Formula & System & Theory & Remark & Total energy referenced to the bulk monoclinic (P21/c) crystal and isolated H$_{2}$O molecules at T = 0 K [meV per cation] \\
\hline
freestanding ($\bar{1}$11)-oriented monoclinic Hf$_{0.5}$Zr$_{0.5}$O$_{2}$ (P21/c) thin film with a thickness of 8 cation layers & alternating Hf and Zr planes, 4 H$_{2}$O adsorbed per 44 Å² cell on each surface & PBEsol on r²SCAN+rVV10 geometries & not checked against measurements & -88.4 \\
a free-standing (111) film of 8 cation layers cut from monoclinic (P21/c) HfO2 & with 4 H2O taken up on each face per 49 Å² cell & r²SCAN on r²SCAN+rVV10 geometries & not checked against measurements & -36.4 \\
freestanding (001)-oriented monoclinic ZrO$_{2}$ (P21/c) thin film with a thickness of 6 cation layers & adsorbate density 2 H$_{2}$O/27 Å² on each face & one-shot HSE06 on r²SCAN+rVV10 orbitals and geometries & not checked against measurements & 7.3 \\